Calculated properties

dried amorphous SiO2 with 1.4 × 10¹⁴ free OH/cm² and strained, exposed surface Si, reaction O-H* + SiMe3(NMe2) → O-SiMe3* + HNMe2 (SiMe3(NMe2) = (dimethylamino)trimethylsilane), lateral cell area: 1.45 nm² | r²SCAN+rVV10 (remark: one patch of a glass that a learned potential made; the slab has a lower form) | atoms-in-molecules (AIM) charge of the reacting O atom at the transition state: -1.61 e | atoms-in-molecules (AIM) charge of the reacting H atom at the transition state: 0.47 e | atoms-in-molecules (AIM) charge of the reacting Si atom at the transition state: 2.98 e | atoms-in-molecules (AIM) charge of the reacting N atom at the transition state: -1.32 e